First-principles data

crystal; case; method; remark; result
amorphous HfO2 with 6.7 OH per nm²; "reaction O-H* + ZrCl4 → O-ZrCl3* + HCl at a full inhibitor layer of aniline (bound by aniline + OH* → C6H6N* + H2O; 4.2 per nm²), less one molecule per cell,, 1.19 nm² cell, gas at 10 Pa"; transition-state theory on r2SCAN+rVV10; "not checked against measurements; one patch of a glass that a learned potential made; with estimated vibrations"; "log10 of the net turnover frequency in s⁻¹ at 150 °C, neglecting competing reactions -1.6; log10 of the net turnover frequency in s⁻¹ at 250 °C, neglecting competing reactions 1.2; log10 of the net turnover frequency in s⁻¹ at 350 °C, neglecting competing reactions 2.5"
bare (100) face of TiN; "reaction Mo(cht)(CO)3 → Mo(cht)(CO)2* + CO* (and then CO leaves to the gas; Mo(cht)(CO)3 = tricarbonyl(cycloheptatriene)molybdenum) at a full inhibitor layer of ethanol (bound by EtOH → C2H5O* + ½ H2; 6.7 per nm²), less one molecule per cell,, 1.78 nm² cell, gas at 10 Pa"; transition-state theory on optB88-vdW//r2SCAN+rVV10; "not checked against measurements; with estimated vibrations"; "Ea for desorption of the gaseous product (Arrhenius, 250 °C) 0.72 eV; log10(k_des/s⁻¹) of the gaseous product at 250 °C 8.9"
OH-terminated amorphous SiO2 (4.1 OH nm⁻²); "reaction CoCp(CO)2 → Co(C5H5)(CO)* + CO (CoCp(CO)2 = dicarbonyl(cyclopentadienyl)cobalt) at a full inhibitor layer of acetic acid (bound by AcOH + OH* → C2H3O2* + H2O; 3.4 per nm²), 1.45 nm² cell, gas at 10 Pa"; transition-state theory on rev-vdW-DF2//r2SCAN+rVV10; "not checked against measurements; from a constrained structure, not a true saddle; one patch of a glass that a learned potential made; the slab has a lower form; with estimated vibrations"; decadic logarithm of the rate coefficient in s⁻¹ for reaction out of the adsorbed state at 250 °C -10.0
bare ruthenium(0001); "reaction [C4H9Si]H* + Hf(NMe2)4 → [C4H9Si]Hf(NMe2)3* + HNMe2 (Hf(NMe2)4 = tetrakis(dimethylamido)hafnium) at a full inhibitor layer of butylsilane (bound by SiH3(nBu) → SiC4H10* + H2; 6.3 per nm²), 1.57 nm² cell, gas at 10 Pa"; transition-state theory on r2SCAN+rVV10; "not checked against measurements; from a constrained structure, not a true saddle; the reference layer relaxed to a lower form; with estimated vibrations"; "log₁₀ of the Arrhenius prefactor for the surface reaction starting from the adsorbed state, in s⁻¹, at 250 °C 8.6; decadic logarithm of the rate coefficient in s⁻¹ for reaction out of the adsorbed state at 250 °C -99.3"
bare W(110); "reaction MoCl5 → MoCl4* + Cl* at a full inhibitor layer of butylsilane (bound by SiH3(nBu) → SiC4H11* + ½ H2; 4.7 per nm²), 1.48 nm² cell, gas at 10 Pa"; transition-state theory on rev-vdW-DF2//r2SCAN+rVV10; "not checked against measurements; from a constrained structure, not a true saddle; other bonds change too; the adsorbed precursor is ionized, so this holds only at about one per cell; the inhibitors move aside, over an unknown barrier; the top is only an upper limit; the top may be a constrained point on the way into the layer; with estimated vibrations"; decadic logarithm of the rate coefficient in s⁻¹ for reaction out of the adsorbed state at 400 °C 3.3
bare copper(111); "dimethylbis(methylcyclopentadienyl)hafnium adsorbed on a full inhibitor layer of aniline (bound by aniline → C6H6N* + ½ H2; 5.4 per nm²), 1.48 nm² cell"; r2SCAN+rVV10; not checked against measurements; molecular E_ads, negative for exothermic adsorption -0.52 eV
bare Ru(0001) versus amorphous TiO2 with 4.1 OH per nm²; initial uptake of bis(acetylacetonato)dicarbonylruthenium with no inhibitor, precursor at 10 Pa; transition-state theory on optB88-vdW//r2SCAN+rVV10 (no better than guessing on published processes); "r2SCAN+rVV10 missed its lab check on sticking probabilities; first steps on ideal surfaces, not a film's selectivity; one patch of a glass that a learned potential made; the limits are for a further step that takes 1 s or no time; this approach missed its lab check on selectivity; uptake on Ru(0001) may be too high"; "lower limit of log10 of the uptake-rate ratio Ru(0001)/TiO2 at 150 °C 0.0; lower limit of log10 of the uptake-rate ratio Ru(0001)/TiO2 at 250 °C 0.4; lower limit of log10 of the uptake-rate ratio Ru(0001)/TiO2 at 350 °C 1.3; upper bound of log_10(r_Ru(0001)/r_TiO2), r = uptake rate, at 150 °C 8.7; upper bound of log_10(r_Ru(0001)/r_TiO2), r = uptake rate, at 250 °C 8.8; upper bound of log_10(r_Ru(0001)/r_TiO2), r = uptake rate, at 350 °C 8.5"